DFT results

PET-OMat-S (machine-learned potential) gives LiMgHgBi intermetallic in F$\bar{4}$3m, #216 a lowest optical phonon at the zone centre (negative if imaginary) of 56.99 cm⁻¹.
DFT-PBEsol predicts that HgZn$_3$Se$_3$Te in Pmm2, #25 has an electron effective mass of 0.04 electron masses.
PET-OMAD-S (machine-learned potential) gives MgCdPbZnSe$_4$ in I$\bar{4}$, #82 (+1% uniaxial strain along [110]) an energy relative to the unstrained cell of 0.122 meV/atom and a uniaxial stress, positive in tension of 0.097 GPa.
DFT-PBEsol gives Ta$_8$ZrNb intermetallic in P$\bar{1}$, #2 a longitudinal speed of sound in a polycrystal of 4.110 km/s, a transverse speed of sound in a polycrystal of 1.837 km/s and an elastic Debye temperature of 235.4 K.
vdW-DF2 gives Sr$_4$Cd intermetallic in Pm$\bar{3}$m, #221 a density of states within about 0.2 eV of the Fermi level of 1.547 states/eV per atom.
DFT-r2SCAN predicts that HfCdGa$_2$ intermetallic in P4/mmm, #123 has a lowest optical phonon at the zone centre (negative if imaginary) of 100.0 cm⁻¹.
WC predicts that B$_2$NP in Pmn2$_1$, #31 (remark: doubtful: it includes the strain energy of another functional's geometry) has a formation energy of -0.39 eV per atom.
DFT-PBEsol gives Au$_2$CrO$_2$ (gold chromium oxide) in P$\bar{3}$m1, #164 (+1% biaxial strain in the (0001) plane) a spin polarisation near the Fermi level of 86.70 %, a largest spin moment on one atom of 2.302 μB, an energy relative to the unstrained cell of 2.173 meV/atom and a mean in-plane stress, positive in tension of 2.798 GPa.